DFT results

compound  space group  system  method  remark  result
Al3GaP4  Cm  (010) surface, 5.8 Å film  DFT-PBE  -  calculated smallest direct gap 1.278 eV
monoclinic In3Al2GaN6  Cm  substitutional C impurity at the N site (CN) (site 4 of 4), 1 out of 24  PBE+D3(BJ)  doubtful: it includes the strain energy of another functional's geometry  substitutional energy 3.76 eV